Computed values

tetragonal In$_6$AsSb$_5$ in P4mm / DFT-LDA / average DOS within approximately ±0.4 eV of the Fermi level: 0.428 states/eV per atom
tetragonal intermetallic TaPd$_2$Cu in I4/mmm / HISS / average DOS within approximately ±0.4 eV of the Fermi level: 0.402 states/eV per atom
hexagonal Nb$_4$B$_2$SnS in P$\bar{6}$m2, V$_{\mathrm{S}}$ (q = 0), 32-atom simulation cell / r²SCAN / average DOS within approximately ±0.4 eV of the Fermi level: 0.438 states/eV per atom
LaAgCuGe2 in I-4m2, neutral La interstitial, 25-atom cell / r2SCAN+SOC / average DOS within approximately ±0.4 eV of the Fermi level: 0.299 states/eV per atom
MnFe2Co4Pd2 in P3m1 / HSE / average DOS within approximately ±0.4 eV of the Fermi level: 0.342 states/eV per atom / spin polarization P close to the Fermi level: -33.74 % / largest atomic spin magnetic moment: 3.970 μ_B
trigonal intermetallic Mg$_3$RhPt$_2$In$_3$ in P31m / r²SCAN / average DOS within approximately ±0.4 eV of the Fermi level: 0.411 states/eV per atom
cubic ruthenium rhodium aluminum silicide RuRhAlSi in F$\bar{4}$3m, Ru$_{\mathrm{Al}}$ (q = 0), 32-atom simulation cell / r²SCAN / average DOS within approximately ±0.4 eV of the Fermi level: 0.440 states/eV per atom
rhombohedral intermetallic Sr$_3$Ag$_2$ in R$\bar{3}$ / GGA-PBEsol / average DOS within approximately ±0.4 eV of the Fermi level: 0.740 states/eV per atom
rhombohedral Bi$_4$SeS$_2$ in R$\bar{3}$m / rev-vdW-DF2 / average DOS within approximately ±0.4 eV of the Fermi level: 0.210 states/eV per atom
rhombohedral intermetallic MgNi$_6$Ga$_8$ in R$\bar{3}$, Ni$_{\mathrm{Ga}}$ (q = 0) (11-fold site), 30-atom simulation cell / HSE / average DOS within approximately ±0.4 eV of the Fermi level: 0.307 states/eV per atom
HfZrSe3Te in P-3m1, P substituting for Se (site 1 of 3), 1 in 18 / r²SCAN / average DOS within approximately ±0.4 eV of the Fermi level: 0.177 states/eV per atom
triclinic intermetallic Ba$_3$Ag$_8$Ga$_3$ in P$\bar{1}$ / r2SCAN+SOC / average DOS within approximately ±0.4 eV of the Fermi level: 0.476 states/eV per atom
trigonal intermetallic Nb$_6$FeSn$_2$ in P31m / SOGGA11 / average DOS within approximately ±0.4 eV of the Fermi level: 0.801 states/eV per atom
rhombohedral intermetallic VZn$_3$Ga$_3$ in R$\bar{3}$m / GAM / average DOS within approximately ±0.4 eV of the Fermi level: 0.315 states/eV per atom
hexagonal intermetallic CaAu$_5$ in P6/mmm, Pd$_{\mathrm{Au}}$ (8-fold site), site fraction 1/30 / r²SCAN (remark: doubtful) / average DOS within approximately ±0.4 eV of the Fermi level: 0.327 states/eV per atom
monoclinic intermetallic TiPt$_7$ in C2/m, Ta$_{\mathrm{Ti}}$, site fraction 1/4 / HSE / average DOS within approximately ±0.4 eV of the Fermi level: 0.589 states/eV per atom
tetragonal intermetallic CoPt$_9$Ni$_2$ in P4/mmm, Pt$_{\mathrm{Ni}}$ (q = 0), 48-atom simulation cell / r²SCAN / average DOS within approximately ±0.4 eV of the Fermi level: 1.054 states/eV per atom / spin polarization P close to the Fermi level: -31.56 % / total spin magnetic moment of the cell: 23.69 μ_B / largest atomic spin magnetic moment: 2.302 μ_B
trigonal lead silicide PbSi$_2$ in P3m1, V$_{\mathrm{Si}}$ (q = 0) (site 6 of 8), 36-atom simulation cell / DFT-LDA / average DOS within approximately ±0.4 eV of the Fermi level: 0.238 states/eV per atom
triclinic intermetallic Ba$_3$Sr$_3$Ca$_8$ in P$\bar{1}$ / SCAN+rVV10 / average DOS within approximately ±0.4 eV of the Fermi level: 1.282 states/eV per atom
rhombohedral intermetallic FeGa in R$\bar{3}$m / GGA-PBEsol / average DOS within approximately ±0.4 eV of the Fermi level: 0.748 states/eV per atom / spin polarization P close to the Fermi level: -30.54 % / largest atomic spin magnetic moment: 2.068 μ_B
tetragonal titanium sulfide Ti$_5$S$_4$ in I4/m, N$_{\mathrm{S}}$, site fraction 1/12 / DFT-LDA / average DOS within approximately ±0.4 eV of the Fermi level: 0.750 states/eV per atom
Sc3Cu2Zn in P-3m1, neutral Cu vacancy (site 3 of 3), 36-atom cell / r²SCAN / average DOS within approximately ±0.4 eV of the Fermi level: 0.770 states/eV per atom
niggliite (SnPt), Si$_{\mathrm{Pt}}$, site fraction 1/16 / vdW-DF2 / average DOS within approximately ±0.4 eV of the Fermi level: 0.411 states/eV per atom
monoclinic platinum iron nickel silicide Pt$_2$Fe$_2$NiSi$_2$ in Cm / HSE / average DOS within approximately ±0.4 eV of the Fermi level: 0.234 states/eV per atom / spin polarization P close to the Fermi level: 9.13 % / largest atomic spin magnetic moment: 3.253 μ_B